reactant adduct in the vapor-phase ligand-exchange step HfI4 + SiH(CH3)3 → HfHI3 + SiI(CH3)3, singlet
functional: ωB97X-D3(BJ)
Hf–I distance (bond broken in the reaction): 2.67 angstrom
Hf–I Mayer BO (bond cleaved in the reaction): 1.18
Si–H distance (bond broken in the reaction): 1.50 angstrom
Si–H Mayer BO (bond cleaved in the reaction): 0.64
distance between the Hf and H atoms that become bonded in the reaction: 2.06 angstrom
MBO of the Hf–H bond that forms in the reaction: 0.21

product complex for the gas-phase ligand-exchange reaction Hf(CH3)I3 + Al(CH3)3 → Hf(CH3)2I2 + Al(CH3)2I, singlet
functional: ωB97X-D3(BJ)
Hf–I distance (bond broken in the reaction): 2.92 angstrom
Hf–I Mayer BO (bond cleaved in the reaction): 0.60
Al–C distance (bond broken in the reaction): 2.01 angstrom
Al–C Mayer BO (bond cleaved in the reaction): 0.82
distance between the Hf and C atoms that become bonded in the reaction: 2.62 angstrom
MBO of the Hf–C bond that forms in the reaction: 0.37